We ran WC on ordered PbTe0.5S0.5 (P4/mmm) (remark: doubtful: the cell and its end members may not have kept one structure) and found that its alloy formation enthalpy from the Fm-3m parent compounds PbS and PbTe is 91.49 meV atom⁻¹.
When ordered PbTe0.75S0.25 (Pm-3m) is calculated with r2SCAN meta-GGA (remark: doubtful: the cell and its end members may not have kept one structure), the alloy formation enthalpy from the Fm-3m parent compounds PbS and PbTe is 61.70 meV atom⁻¹.